Pca2₁ ZrO$_{2}$ with 3.12% Sr on cation sites, compensated by vacancies on 1.56% of O sites, +3% biaxially strained (111) film, disorder represented by a single Zr$_{31}$SrO$_{63}$ SQS, concerted polarization flip via Pbcm as the oxygens pass between cations from one side of their plane to the other / r²SCAN+rVV10 (remark: not checked against measurements) / ferroelectric switching barrier: 149.6 meV per formula unit / ΔE between final and initial polarization states, E$_{final}$ − E$_{initial}$, with dopants kept on their original sites: -1.9 meV per formula unit / switched charge density along c divided by two (P$_{s}$): 75.0 μC/cm2 / spontaneous polarization in the film thickness direction: 42.1 μC/cm2
the gas-phase ligand exchange SiBr4 + SiH2Cl2 → SiBr3Cl + SiH2BrCl / CCSD(T)//ωB97X-D3(BJ) (remark: not checked against measurements) / H(products) − H(reactants) at 298 K: -0.2 kJ mol⁻¹
amorphous SiO2 with 4.1 F per nm², reaction MoCl5 → MoCl4* + Cl*, 1.45 nm² cell / rev-vdW-DF2//r²SCAN+rVV10 (remark: r2SCAN+rVV10 missed its lab check on barriers; one patch of a glass that a learned potential made; the slab has a lower form) / activation barrier from the adsorbed state: 2.60 eV / E$_{TS}$ − E(separated reactants): 2.08 eV
low-density amorphous InGaZnO$_{4}$ (5.24 g/cm³), O atom (bonded to 1 In and 2 Ga; 2.91 Å from the defect) at an O vacancy holding one H (charge +1; as H on metal; the missing O was bonded to 1 In, 1 Ga and 1 Zn; nearest metals Zn at 1.8 Å, In at 2.0 Å, Ga at 2.8 Å, Zn at 3.0 Å and Zn at 3.3 Å) / LAK on r²SCAN geometries (remark: such values missed their lab check; a learned potential made the glass; the structure isn't a minimum in HSE06) / NQCC C_Q for ¹⁷O: 4.98 MHz
bare Ta(110) slab, surface Ta atom (bonded to 10 Ta, and to Cl and Al of the adsorbate; 0.1 Å above the adsorbate-free surface's top heavy atom) beside reacted AlCl3 (split into Al (on Ta) and 3 × Cl (on Ta)), areal coverage of 0.81 per square nanometer / r²SCAN+rVV10 (remark: other products may be lower) / shortest Ta–Ta bond: 2.85 Å / maximum Ta–Ta bond length: 3.31 Å / surface–adsorbate Ta–Cl bond length: 2.72 Å / surface–adsorbate Ta–Al bond length: 2.75 Å
gaseous NbCl5(OH2)⁻, doublet, anion of: aquapentachloroniobium / ωB97X-D3(BJ) / highest Hirshfeld atomic spin density on any Cl atom: 0.06 / Hirshfeld spin population on the aqua ligand: 0.01
gas-phase reaction PMe2(nPr) → PMe2 + nPr / a collision-limit estimate on CCSD(T)//PBE0-D3(BJ) (remark: not checked against measurements) / upper-limit estimate of log10(k$_{∞}$ / s⁻¹) at T = 200 °C: -13.1 / upper-limit estimate of log10(k$_{∞}$ / s⁻¹) at T = 300 °C: -7.3 / upper-limit estimate of log10(k$_{∞}$ / s⁻¹) at T = 400 °C: -3.3
wurtzite aluminum nitride, point defect Si$_{N}$, charge +1, spin 1, about Cs symmetry, nucleus: Al with 4 N at 1.86 to 1.93 Å, 4.7 Å from the atom with the most spin, mean of 2 alike / HSE06 hybrid DFT (remark: the sign means little, as η is near 1) / quadrupole coupling constant C$_{Q}$(²⁷Al): -6.02 MHz / quadrupolar asymmetry parameter η$_{Q}$: 0.97